{"compound": "BiSc5Se4", "space_group": "Immm", "method": "r2SCAN", "density [g/cm³]": 5.73, "energy above competing phases [meV/atom]": 63, "cohesive energy [eV/atom]": 4.83, "states at Fermi level [per eV per atom]": 0.58}